GGA-PBEsol run on Pt2CoPd (P4/mmm, no. 123) finished: mean atomic volume = 13.9 Å^3/atom
GGA-PBEsol run on Cs4CdZnGe2 (C2/m), -3% biaxial strain in the (001) plane finished: calculated bandgap = 0.36 eV